Computed values

According to PBE0-D3(BJ)//ωB97X-D3(BJ), the loss of O⁻ from AsO<sub>2</sub>I on gas-phase electron attachment to leave neutral AsOI (remark: not checked against measurements) has a 0 K thermochemical threshold energy of 1.55 eV. At the CCSD(T)//ωB97X-D3(BJ) level, the gas-phase dissociative electron attachment e⁻ + PHCl → PH⁻ + Cl (remark: not checked against measurements) shows a 0 K thermochemical threshold energy of 2.26 eV. According to PBE0-D3(BJ)//ωB97X-D3(BJ), the gas-phase dissociative ionization e⁻ + NbFCl → NbF + Cl⁺ + 2 e⁻ (remark: not checked against measurements) has a 0 K thermochemical threshold energy of 18.02 eV. At the CCSD(T)//ωB97X-D3(BJ) level, the gas-phase dissociative electron attachment e⁻ + PH2(OiPr) → PH(OiPr) + H⁻ (remark: not checked against measurements) shows a 0 K thermochemical threshold energy of 2.54 eV. According to B2GP-PLYP-D3(BJ)//ωB97X-D3(BJ), dissociative electron attachment to gas-phase SnCl(OH)<sub>3</sub> yielding Sn(OH)<sub>3</sub>⁻ + Cl (remark: not checked against measurements) has a 0 K thermochemical threshold energy of 0.66 eV. According to PBE0-D3(BJ)//ωB97X-D3(BJ), dissociative electron attachment to gas-phase MoCl<sub>2</sub>Br<sub>3</sub> yielding MoClBr<sub>3</sub>⁻ + Cl (remark: not checked against measurements) has a 0 K thermochemical threshold energy of -0.94 eV. At the r²SCAN-D4//ωB97X-D3(BJ) level, the gas-phase dissociative ionization e⁻ + ZrI3 → ZrI2⁺ + I + 2 e⁻ (remark: not checked against measurements; includes a large, rough spin-orbit shift) shows a 0 K thermochemical threshold energy of 10.70 eV. At the r²SCAN-D4//ωB97X-D3(BJ) level, the gas-phase ion-pair formation e⁻ + AlMe(OSiH3) → AlMe⁺ + SiH3O⁻ + e⁻ (remark: not checked against measurements) shows a 0 K thermochemical threshold energy of 8.86 eV. At the B2GP-PLYP-D3(BJ)//ωB97X-D3(BJ) level, the reaction VOBr<sub>2</sub>(g) + e⁻ → VOBr⁺(g) + Br⁻(g) + e⁻ (remark: not checked against measurements) shows a 0 K thermochemical threshold energy of 8.83 eV. According to ωB97M-V//ωB97X-D3(BJ), the gas-phase dissociative ionization e⁻ + CoCl(tmeda) → Co(tmeda)⁺ + Cl + 2 e⁻ (tmeda: tetramethylethylenediamine) (remark: not checked against measurements) has a 0 K thermochemical threshold energy of 9.49 eV. According to PBE0-D3(BJ)//ωB97X-D3(BJ), the loss of O⁻ from RhOBr on gas-phase electron attachment to leave neutral RhBr (remark: not checked against measurements) has a 0 K thermochemical threshold energy of 2.32 eV. At the PBE0-D3(BJ)//ωB97X-D3(BJ) level, the gas-phase electron-impact dissociative ionization ReO<sub>2</sub>H + e⁻ → H⁺ + ReO<sub>2</sub> + 2e⁻ (remark: not checked against measurements; a ground state's spin is unsure) shows a 0 K thermochemical threshold energy of 16.84 eV. At the ωB97M-V//ωB97X-D3(BJ) level, the gas-phase dissociative electron attachment e⁻ + GaF3(OMe2) → GaF2(OMe2) + F⁻ (remark: not checked against measurements) shows a 0 K thermochemical threshold energy of 2.20 eV. At the ωB97M-V//ωB97X-D3(BJ) level, the gas-phase dissociative ionization e⁻ + SeCl(SMe) → Se(SMe) + Cl⁺ + 2 e⁻ (remark: not checked against measurements) shows a 0 K thermochemical threshold energy of 15.36 eV. At the ωB97M-V//ωB97X-D3(BJ) level, the gas-phase dissociative ionization e⁻ + Hdmpd → CH3CCHC(CH2)CH3 + CH3⁺ + 2 e⁻ (parent molecule: 2,4-dimethyl-1,3-pentadiene) shows a 0 K thermochemical threshold energy of 13.84 eV. According to CCSD(T)//ωB97X-D3(BJ), the gas-phase dissociative electron attachment e⁻ + Hf(NMe2)(OMe) → Hf(NMe2) + OCH3⁻ (remark: not checked against measurements) has a 0 K thermochemical threshold energy of 3.74 eV.